cubic antiperovskite Ca3SiO, n-type conduction
functional: HSE06+SOC
maximum power factor per unit relaxation time (PF/τ) at 300 K: 4.7 ×10¹⁰ W/(m K² s)
maximum power factor per unit relaxation time (PF/τ) at 600 K: 12 ×10¹⁰ W/(m K² s)
maximum power factor per unit relaxation time (PF/τ) at 900 K: 22 ×10¹⁰ W/(m K² s)

GaAl2N3 in Cc, n-type conduction
functional: HSE06+SOC
maximum power factor per unit relaxation time (PF/τ) at 300 K: 9.4 ×10¹⁰ W/(m K² s)
maximum power factor per unit relaxation time (PF/τ) at 600 K: 28 ×10¹⁰ W/(m K² s)
maximum power factor per unit relaxation time (PF/τ) at 900 K: 52 ×10¹⁰ W/(m K² s)

SrNb2O6 in C2/m, n-type conduction
functional: HSE06+SOC
maximum power factor per unit relaxation time (PF/τ) at 300 K: 7.4 ×10¹⁰ W/(m K² s)
maximum power factor per unit relaxation time (PF/τ) at 600 K: 23 ×10¹⁰ W/(m K² s)
maximum power factor per unit relaxation time (PF/τ) at 900 K: 36 ×10¹⁰ W/(m K² s)

CuC3N3H4Br in P-1, mobile holes (h⁺)
functional: r2SCAN+SOC
remark: The holes are so heavy that they may hop rather than move in bands, which the calculation assumes
maximum power factor per unit relaxation time (PF/τ) at 300 K: 4.3 ×10¹⁰ W/(m K² s)
maximum power factor per unit relaxation time (PF/τ) at 600 K: 4.9 ×10¹⁰ W/(m K² s)
maximum power factor per unit relaxation time (PF/τ) at 900 K: 4.9 ×10¹⁰ W/(m K² s)